Calculated properties

| compound | symmetry | method | onset of opposite-spin states below the top of the valence band [eV] | opposite-spin conduction band edge above the CBM [eV] |
|---|---|---|---|---|
| B₃EuLiS₆ | Cc, #9 | DFT (r2SCAN) | 2.41 | 0.09 |